{"formula": "tetragonal NiTh₄N₄", "sg": "I4/mmm", "xc": "derived from the RPA on the volume (on r²SCAN's orbitals)", "thorium density in the compound from the random-phase approximation [g cm⁻³]": 10.28}